First-principles data

(001) Au2Se4SiSr surface (C2221, orthorhombic); r²SCAN+rVV10; surface energy: 0.5 J/m2
MgN2Nb (R-3m, rhombohedral); r²SCAN, with independent particles; film's extinction coefficient k at 193 nm: 1.23; film's refractive index n at 193 nm: 3.09; thickness for an optical density of 3 at 193 nm: 81 nm
CsCl-type AgLi; DFT-r2SCAN; formation energy: -0.2 eV/atom
CuNi2SeO6 (P1); Boltzmann equation in the hybrid HSE06; share of the lattice thermal conductivity that is tunnelling between modes at 300 K by the Boltzmann equation in HSE06: 3.63 %; mean width of the phonons, as a share of their frequency, at 300 K by the Boltzmann equation in HSE06: 1.75 %
(001) SeY2 surface (Cmcm, orthorhombic); DFT-r2SCAN; surface energy: 0.7 J/m2
CdC6O2N10H8 (P21/c, monoclinic); DFT-HSE06; calculated band gap: 6.0 eV
cubic spinel In2O4Zn; DFT-r2SCAN; lattice thermal conductivity along a at 300 K by the Boltzmann equation in r2SCAN: 18.20 W/(m K); lattice thermal conductivity along b at 300 K by the Boltzmann equation in r2SCAN: 18.20 W/(m K); lattice thermal conductivity along c at 300 K by the Boltzmann equation in r2SCAN: 18.20 W/(m K); free path beyond which half of the heat is carried at 300 K by the Boltzmann equation in r2SCAN: 123.2 nm; mean lattice thermal conductivity with one isotope of each element at 300 K by the Boltzmann equation in r2SCAN: 18.40 W/(m K); share of the heat-carrying phonons' scattering that is by four-phonon collisions at 300 K by the Boltzmann equation in r2SCAN: 5.4 %
(131) Er3Te2Tl surface (C2/m, monoclinic); r²SCAN+rVV10; work function: 3.7 eV
FeB-type TiSi (Pnma); phonons alone in PBEsol, at 300 K; mean free path of electrons at 300 K: 16.2 nm
telluronevskite (Bi3Se2Te), temperature: 300; Boltzmann equation in r²SCAN+rVV10; mean width of the phonons, as a share of their frequency, in r2SCAN at 300 K: 3.4 %; share of the lattice thermal conductivity that is tunnelling between modes at 300 K by the Boltzmann equation in r2SCAN: 10.66 %
GaSbTeZn (R3m, rhombohedral); HSE06+D3; volume: 28 Å³/atom
TiGeO4 (I41md), temperature: 300, grain: 20, mass of: Ge, mass: 47.9; Boltzmann equation in r²SCAN, with Ge's mass set to 47.9; share of the lattice thermal conductivity that is tunnelling between modes at 300 K by the Boltzmann equation in r2SCAN, with one element's mass changed: 13.39 %; share of the heat-carrying phonons' scattering that is by four-phonon collisions at 300 K by the Boltzmann equation in r2SCAN, with one element's mass changed: 11.7 %; free path beyond which half of the heat is carried at 300 K by the Boltzmann equation in r2SCAN, with one element's mass changed: 8.3 nm; lattice thermal conductivity along a at 300 K by the Boltzmann equation in r2SCAN, with one element's mass changed: 8.19 W/(m K); lattice thermal conductivity along b at 300 K by the Boltzmann equation in r2SCAN, with one element's mass changed: 8.19 W/(m K); lattice thermal conductivity along c at 300 K by the Boltzmann equation in r2SCAN, with one element's mass changed: 7.67 W/(m K)
Cd2Hg2MgTe5 (I-4m2, tetragonal); r²SCAN+rVV10; lattice thermal conductivity along a at 300 K by the Boltzmann equation in r2SCAN: 0.75 W/(m K); lattice thermal conductivity along b at 300 K by the Boltzmann equation in r2SCAN: 0.75 W/(m K); lattice thermal conductivity along c at 300 K by the Boltzmann equation in r2SCAN: 0.50 W/(m K); free path beyond which half of the heat is carried at 300 K by the Boltzmann equation in r2SCAN: 7.4 nm; mean lattice thermal conductivity with one isotope of each element at 300 K by the Boltzmann equation in r2SCAN: 0.67 W/(m K); share of the heat-carrying phonons' scattering that is by four-phonon collisions at 300 K by the Boltzmann equation in r2SCAN: 38.8 %
GaSc (Pm-3m, cubic); DFT-r2SCAN; spin polarisation of the current, negative for the minority spin: 0.00 %; lowest plasma frequency of any direction: 3.82 eV; highest plasma frequency of any direction: 3.82 eV; resistivity times mean free path: 19.9 10⁻¹⁶ Ω m²; resistivity times mean free path, along the best axis: 19.9 10⁻¹⁶ Ω m²; resistivity times mean free path, along the worst axis: 19.9 10⁻¹⁶ Ω m²
Ge2MoTi2 (P4/mbm, tetragonal); DFT-r2SCAN; density: 7.19 g/cm³; energy above competing phases: -17 meV/atom; cohesive energy: 5.14 eV/atom; states at Fermi level: 0.32 per eV per atom
8H-SiC (P63mc); Boltzmann equation in the hybrid HSE06; ratio of the best direction's lattice thermal conductivity to the worst's at 300 K by the Boltzmann equation in HSE06: 1.51; lattice thermal conductivity in its worst direction at 300 K by the Boltzmann equation in HSE06: 286.96 W/(m K); mean width of the phonons, as a share of their frequency, in HSE06 at 300 K: 0.1 %; mean lattice thermal conductivity at 300 K by the Boltzmann equation in HSE06: 384.31 W/(m K) [lab value: SiC (6H, P63mc): thermal conductivity 4.9 W/(cm K) (300 K)]
Cu2Se3SiTeZn (Cm, monoclinic); r²SCAN+rVV10; magnetic moment: 0.0 μB/atom
CrLiO4Rb (P31c, trigonal); HSE06 with independent particles; Abbe number on HSE06's bands: 19.6; electronic permittivity by independent particles on HSE06's bands: 3.25; absorption coefficient at 193 nm on HSE06's bands: 60.11 per μm
HfMnSi (Pnma, orthorhombic); r²SCAN, with independent particles; film's extinction coefficient k at 365 nm: 2.23; film's refractive index n at 365 nm: 2.66
NiRu3Al4 (Im-3m); DFT-r2SCAN; shear modulus: 126 GPa; Young's modulus: 315 GPa
Nd3Mg4Ge (I4/mcm); DFT-r2SCAN; volume: 28 Å³/atom
ε-NTi2 (P42/mnm, tetragonal); r²SCAN, harmonic; lowest optical phonon at Γ (negative if imaginary) by r2SCAN: 78 cm⁻¹; highest phonon at Γ without the LO shift by r2SCAN: 642 cm⁻¹; lowest phonon among the waves that double the cell (negative if imaginary) by r2SCAN: 143 cm⁻¹; most imaginary phonon (negative, or 0 if there is none) by r2SCAN: 0 cm⁻¹; top of the phonon spectrum by r2SCAN: 642 cm⁻¹; mean phonon frequency by r2SCAN: 360 cm⁻¹
Ni3(AsO4)2 (Cmce); DFT-HSE06 (remark: without scattering by spins); lattice thermal conductivity along a at 300 K by the Boltzmann equation in HSE06: 12.62 W/(m K); lattice thermal conductivity along b at 300 K by the Boltzmann equation in HSE06: 10.96 W/(m K); lattice thermal conductivity along c at 300 K by the Boltzmann equation in HSE06: 14.63 W/(m K); mean lattice thermal conductivity with one isotope of each element at 300 K by the Boltzmann equation in HSE06: 12.85 W/(m K); lattice thermal conductivity in its best direction at 300 K by the Boltzmann equation in HSE06: 14.63 W/(m K)
C3Ta2Zr (P-3m1, trigonal); DFT-r2SCAN; volume: 12 Å³/atom